{"formula": "Zn3SeS2", "sg": "Cc, #9", "xc": "r²SCAN", "LTC in the direction of easiest heat flow at 300 K from the phonon Boltzmann equation at the r2SCAN level [W/(m·K)]": 19.31}
{"formula": "Lu2TeS2", "sg": "Immm, #71", "xc": "r2SCAN+rVV10", "LTC in the direction of easiest heat flow at 300 K from the phonon Boltzmann equation at the r2SCAN level [W/(m·K)]": 5.40}
{"formula": "ordered ZnTe0.5Se0.5", "sg": "R3m, #160", "xc": "r2SCAN+rVV10", "LTC in the direction of easiest heat flow at 300 K from the phonon Boltzmann equation at the r2SCAN level [W/(m·K)]": 12.27}
{"formula": "Sm3GaO6", "sg": "Cmc2_1, #36", "xc": "r²SCAN", "LTC in the direction of easiest heat flow at 300 K from the phonon Boltzmann equation at the r2SCAN level [W/(m·K)]": 6.23}
{"formula": "CoScTe", "sg": "F-43m, #216", "xc": "r²SCAN", "LTC in the direction of easiest heat flow at 300 K from the phonon Boltzmann equation at the r2SCAN level [W/(m·K)]": 15.01}
{"formula": "La2ZnPdO6", "sg": "P2_1/c, #14", "xc": "r²SCAN", "LTC in the direction of easiest heat flow at 300 K from the phonon Boltzmann equation at the r2SCAN level [W/(m·K)]": 4.30}
{"formula": "ordered Cd0.5Zn0.5Te0.25Se0.75", "sg": "C2, #5", "xc": "r2SCAN+rVV10", "LTC in the direction of easiest heat flow at 300 K from the phonon Boltzmann equation at the r2SCAN level [W/(m·K)]": 4.95}
{"formula": "Cu2ZnSiTeSe3", "sg": "Cm, #8", "xc": "r²SCAN", "LTC in the direction of easiest heat flow at 300 K from the phonon Boltzmann equation at the r2SCAN level [W/(m·K)]": 5.73}
{"formula": "Cu2CdSiSe2S2", "sg": "C2, #5", "xc": "r²SCAN", "LTC in the direction of easiest heat flow at 300 K from the phonon Boltzmann equation at the r2SCAN level [W/(m·K)]": 3.51}
{"formula": "ordered Ga0.25Al0.75N", "sg": "Pm, #6", "xc": "r²SCAN", "LTC in the direction of easiest heat flow at 300 K from the phonon Boltzmann equation at the r2SCAN level [W/(m·K)]": 174.80}
{"formula": "zinc-blende magnesium telluride", "case": "temperature: 300", "xc": "r²SCAN", "LTC in the direction of easiest heat flow at 300 K from the phonon Boltzmann equation at the r2SCAN level [W/(m·K)]": 18.16, "lattice contribution to the thermal conductivity at 300 K (directional average, single isotope per element, r2SCAN + BTE) [W/(m·K)]": 19.26, "four-phonon scattering fraction for heat-carrying modes at 300 K from the Boltzmann transport equation with r2SCAN [%]": 18.6, "mean free path above which phonons carry half of the heat at 300 K (Boltzmann transport, r²SCAN) [nm]": 125.0, "κL along a at 300 K (BTE, r2SCAN) [W/(m·K)]": 18.16, "b-axis κl at T = 300 K obtained by solving the BTE with the r²SCAN functional [W/(m·K)]": 18.16}
{"formula": "Sr3Al3TaSi2O14", "sg": "P321", "xc": "r²SCAN", "LTC in the direction of easiest heat flow at 300 K from the phonon Boltzmann equation at the r2SCAN level [W/(m·K)]": 3.16}
{"formula": "baddeleyite-type hafnia", "xc": "r²SCAN", "LTC in the direction of easiest heat flow at 300 K from the phonon Boltzmann equation at the r2SCAN level [W/(m·K)]": 13.86, "lattice thermal conductivity enhancement on isotopic purification at 300 K (r2SCAN) [%]": 0.37}
{"formula": "Li3AuS2", "sg": "Ibam, #72", "case": "temperature: 300", "xc": "r²SCAN", "LTC in the direction of easiest heat flow at 300 K from the phonon Boltzmann equation at the r2SCAN level [W/(m·K)]": 3.75, "lattice contribution to the thermal conductivity at 300 K (directional average, single isotope per element, r2SCAN + BTE) [W/(m·K)]": 3.24, "four-phonon scattering fraction for heat-carrying modes at 300 K from the Boltzmann transport equation with r2SCAN [%]": 11.9, "mean free path above which phonons carry half of the heat at 300 K (Boltzmann transport, r²SCAN) [nm]": 54.6, "κL along a at 300 K (BTE, r2SCAN) [W/(m·K)]": 3.12, "b-axis κl at T = 300 K obtained by solving the BTE with the r²SCAN functional [W/(m·K)]": 2.78}
{"formula": "DyMoB4", "sg": "Pbam", "xc": "r²SCAN", "LTC in the direction of easiest heat flow at 300 K from the phonon Boltzmann equation at the r2SCAN level [W/(m·K)]": 36.30, "lattice thermal conductivity enhancement on isotopic purification at 300 K (r2SCAN) [%]": 9.6}
{"formula": "LaPdBi", "sg": "F-43m, #216", "xc": "r²SCAN", "LTC in the direction of easiest heat flow at 300 K from the phonon Boltzmann equation at the r2SCAN level [W/(m·K)]": 2.67}
{"formula": "Ba3Co(CN)3", "sg": "P6_3/m, #176", "xc": "r²SCAN", "LTC in the direction of easiest heat flow at 300 K from the phonon Boltzmann equation at the r2SCAN level [W/(m·K)]": 4.18}
{"formula": "AgCuZnSnSe4", "sg": "I-4", "xc": "r²SCAN", "LTC in the direction of easiest heat flow at 300 K from the phonon Boltzmann equation at the r2SCAN level [W/(m·K)]": 2.17, "lattice thermal conductivity enhancement on isotopic purification at 300 K (r2SCAN) [%]": 0.6}
{"formula": "Nd3BiO4Cl4", "sg": "Pmm2, #25", "xc": "r²SCAN", "LTC in the direction of easiest heat flow at 300 K from the phonon Boltzmann equation at the r2SCAN level [W/(m·K)]": 5.93}
{"formula": "Cu2ZnSnTe3Se", "sg": "P1, #1", "case": "temperature: 300", "xc": "r²SCAN", "LTC in the direction of easiest heat flow at 300 K from the phonon Boltzmann equation at the r2SCAN level [W/(m·K)]": 7.53, "lattice contribution to the thermal conductivity at 300 K (directional average, single isotope per element, r2SCAN + BTE) [W/(m·K)]": 7.36, "four-phonon scattering fraction for heat-carrying modes at 300 K from the Boltzmann transport equation with r2SCAN [%]": 14.3, "mean free path above which phonons carry half of the heat at 300 K (Boltzmann transport, r²SCAN) [nm]": 128.1, "κL along a at 300 K (BTE, r2SCAN) [W/(m·K)]": 7.24, "b-axis κl at T = 300 K obtained by solving the BTE with the r²SCAN functional [W/(m·K)]": 7.31}
{"formula": "Ruddlesden–Popper Sr3Sn2O7", "sg": "Cmc2_1, #36", "xc": "r²SCAN", "LTC in the direction of easiest heat flow at 300 K from the phonon Boltzmann equation at the r2SCAN level [W/(m·K)]": 2.78}
{"formula": "AlSiCN", "sg": "P3m1", "xc": "r²SCAN", "LTC in the direction of easiest heat flow at 300 K from the phonon Boltzmann equation at the r2SCAN level [W/(m·K)]": 334.35, "lattice thermal conductivity enhancement on isotopic purification at 300 K (r2SCAN) [%]": 2.6}
{"formula": "clinosafflorite (cobalt diarsenide)", "xc": "r2SCAN+rVV10", "LTC in the direction of easiest heat flow at 300 K from the phonon Boltzmann equation at the r2SCAN level [W/(m·K)]": 33.26}
{"formula": "Sr5Sn2P6", "sg": "Pbam, #55", "xc": "r2SCAN+rVV10", "LTC in the direction of easiest heat flow at 300 K from the phonon Boltzmann equation at the r2SCAN level [W/(m·K)]": 4.65}
{"formula": "Ca2Hf3O8", "sg": "C2/m, #12", "xc": "r²SCAN", "LTC in the direction of easiest heat flow at 300 K from the phonon Boltzmann equation at the r2SCAN level [W/(m·K)]": 9.02}
{"formula": "chalcopyrite BeGeAs2", "xc": "r2SCAN+rVV10", "LTC in the direction of easiest heat flow at 300 K from the phonon Boltzmann equation at the r2SCAN level [W/(m·K)]": 47.66, "gain in phonon thermal conductivity at 300 K on removing isotope scattering (r2SCAN with a dispersion correction) [%]": 5.63}
{"formula": "ordered ZnGeAs1.5P0.5", "sg": "C2, #5", "xc": "r²SCAN", "LTC in the direction of easiest heat flow at 300 K from the phonon Boltzmann equation at the r2SCAN level [W/(m·K)]": 19.67}
{"formula": "GeAsS", "sg": "P-1, #2", "xc": "r2SCAN+rVV10", "LTC in the direction of easiest heat flow at 300 K from the phonon Boltzmann equation at the r2SCAN level [W/(m·K)]": 16.51}
{"formula": "CuHg2AlTe4", "sg": "I-4", "case": "temperature: 300", "xc": "r2SCAN+rVV10", "LTC in the direction of easiest heat flow at 300 K from the phonon Boltzmann equation at the r2SCAN level [W/(m·K)]": 1.18, "lattice contribution to the thermal conductivity at 300 K (directional average, single isotope per element, r2SCAN + BTE) [W/(m·K)]": 1.16, "four-phonon scattering fraction for heat-carrying modes at 300 K from the Boltzmann transport equation with r2SCAN [%]": 29.6, "mean free path above which phonons carry half of the heat at 300 K (Boltzmann transport, r²SCAN) [nm]": 68.8, "κL along a at 300 K (BTE, r2SCAN) [W/(m·K)]": 1.15, "b-axis κl at T = 300 K obtained by solving the BTE with the r²SCAN functional [W/(m·K)]": 1.15}
{"formula": "Ga4SnSb2Te", "sg": "I-42m, #121", "xc": "r²SCAN", "LTC in the direction of easiest heat flow at 300 K from the phonon Boltzmann equation at the r2SCAN level [W/(m·K)]": 14.17}
{"formula": "Bi2Se3", "sg": "R-3m", "xc": "r2SCAN+rVV10", "LTC in the direction of easiest heat flow at 300 K from the phonon Boltzmann equation at the r2SCAN level [W/(m·K)]": 2.66}
{"formula": "CuAlTeS", "sg": "I2_12_12_1, #24", "xc": "r²SCAN", "LTC in the direction of easiest heat flow at 300 K from the phonon Boltzmann equation at the r2SCAN level [W/(m·K)]": 4.01}